Simulation summary

Compound & Symmetry & Case & Theory & Remark & net magnetic moment μ [μB per atom] \\
\hline
AgAu₄Mn & P4/mmm & - & r2SCAN+rVV10 & not the ground state & 0.74 \\
CoFe₂Mn & Pmm2 & - & PBEsol & - & 1.90 \\
CmO₂ & Fm3̄m & (111) face, 9.3 Å film & HSE06 & - & 2.00 \\
MoCrSr₄O₈ & Cmmm & - & AM05 & - & 0.14 \\